Computed values

r2SCAN+U run on K2NiNp3O12 (space group P-1, No. 2) finished: volume = 17 Å³/atom
r2SCAN+U run on RbLi2PuCl6 (space group R-3, No. 148) finished: volume = 30 Å³/atom